Calculated properties

compound & space group & method & volume [Å³ per atom] \\
\hline
hafnium titanium oxide (HfTiO$_{4}$) & I4$_{1}$/a, #88 & PBEsol & 10.5 \\
BiSbSe$_{2}$Te & R-3m, #166 & PBE+D3(BJ) & 28.9 \\